CsYGeI6 (P312); r²SCAN+rVV10; quadrupole coupling size (I) 345 MHz; highest NQR line (I) 95.0 MHz
C5H7ClN2O3S (P21/c); r²SCAN+rVV10; quadrupole coupling size (Cl) 70.6 MHz; highest NQR line (Cl) 35.5 MHz
MnBa2Si2O7Cl (P4bm); r²SCAN+U; quadrupole coupling size (Mn) 22.8 MHz; highest NQR line (Mn) 6.85 MHz; field gradient Vzz (Si) -3.29 ×10²¹ V/m²; field gradient's asymmetry (Si) 0.76; field gradient Vzz (Cl) 5.99 ×10²¹ V/m²; field gradient's asymmetry (Cl) 0.00
C7H7CaNO6 (C2/c); r²SCAN+rVV10; quadrupole coupling size (N) 4.36 MHz; highest NQR line (N) 3.56 MHz